Calculated properties

transition-state theory on optB88-vdW//r2SCAN+rVV10 run on a-HfO₂ (6.7 OH/nm²), HfCl4 adsorbed on a full inhibitor layer of trichloro(propyl)silane (bound by Si(nPr)Cl3 + H* → SiC3H7Cl2* + HCl; 2.5 per nm²), less one molecule per cell,, 1.19 nm² supercell, gas pressure 10 Pa (remark: not checked against measurements; one patch of a glass that a learned potential made; with estimated vibrations) finished: log10 θ_mol,eq (fractional, non-reactive) at 250 °C = 0.0
transition-state theory on rev-vdW-DF2//r2SCAN+rVV10 run on bare TiN(100), tricarbonyl(trimethylenemethane)ruthenium adsorbed on a full inhibitor layer of butylsilane (bound by SiH3(nBu) → SiC4H11* + ½ H2; 5.6 per nm²), 1.78 nm² cell, gas at 10 Pa (remark: not checked against measurements; its electronic state is in doubt; with estimated vibrations) finished: log10 θ_mol,eq (fractional, non-reactive) at 250 °C = -12.0